DFT results

1. Rh₃Ir [I4/mmm, tetragonal]: r²SCAN computed bandgap energy 0.0 eV
2. H in Cu at 850 K: r²SCAN grain boundary segregation free energy -0.201 eV, ΔE_seg (deepest site) -0.298 eV, volume change per dissolved impurity atom 2.89 Å³
3. TiO₂ (110) [P4₂/mnm] grown on InP (110) [F-43m]: r2SCAN+rVV10 work of separation W_sep 0.420 J/m², minimum interfacial distance 1.61 Å, interfacial dipole 0.777 eV
4. FeF₂ (001) [P4₂/mnm] grown on BeO₂H₂ (001) [P2₁2₁2₁]: r2SCAN+rVV10 work of separation W_sep 1.14 J/m², minimum interfacial distance 1.63 Å, interfacial dipole -0.900 eV
5. YP (100) [Fm-3m] grown on B₁₃C₂ (0001) [R-3m]: r2SCAN+rVV10 work of separation W_sep 2.39 J/m², minimum interfacial distance 1.92 Å, Φ(YP) − Φ(B₁₃C₂) -1.21 eV
6. Ni(001) on YF3(111) (β-YF3 structure): r2SCAN+rVV10 (remark: this method failed a lab check: a work of adhesion's change between two substrates) work of separation W_sep 0.840 J/m², work of adhesion Wad (at most 2γ_metal) 0.844 J/m², contact angle θ 135 degrees
7. orthorhombic perovskite-type CaZrO₃ (001)/Rh (001) interface: r2SCAN+rVV10 (remark: this method failed a lab check: a work of adhesion's change between two substrates) work of separation W_sep 1.70 J/m², work of adhesion Wad (at most 2γ_metal) 1.70 J/m², contact angle θ 117 degrees
8. AlP (110) [F-43m] grown on CaMoO₄ (001) [I4₁/a]: r2SCAN+rVV10 work of separation W_sep 0.957 J/m², minimum interfacial distance 1.84 Å, interfacial dipole 0.835 eV
9. HoMg (110) [Pm-3m] grown on TaN (100) [Fm-3m]: r2SCAN+rVV10 work of separation W_sep 2.77 J/m², minimum interfacial distance 2.20 Å, Φ(HoMg) − Φ(TaN) 0.849 eV
10. NaLuS₂ (10-11) [R-3m] grown on Bi₂O₂Se (101) [I4/mmm], lattice match 2: r2SCAN+rVV10 work of separation W_sep 0.559 J/m², minimum interfacial distance 2.26 Å, interfacial dipole -0.00789 eV
11. V₂AlC (0001) [P6₃/mmc] grown on MoSe₂ (0001) [P6₃/mmc]: r2SCAN+rVV10 (remark: this method failed a lab check: work of separation) work of separation W_sep 1.79 J/m²
12. BeTe (110) [F-43m] on a Ba₂ZnN₂ (001) [I4/mmm] substrate, lattice match 2: r2SCAN+rVV10 with HSE06 band edges hole barrier from BeTe into Ba₂ZnN₂ -1.75 eV, electron barrier from Ba₂ZnN₂ into BeTe -0.550 eV